DFT results

Q: What does AM05 give for cubic Cu₃O₄ (Fd-3m, no. 227)?
A: The electronic density of states near the Fermi level (within about 0.4 eV) is 1.002 states/eV per atom and the maximum site-projected spin moment is 0.001 μB.

Task: estimate the DFT (LDA) result for PbSi2S (Cm) (at 1.5 GPa).
Answer: electronic density of states near the Fermi level (within about 0.4 eV) 0.317 states/eV per atom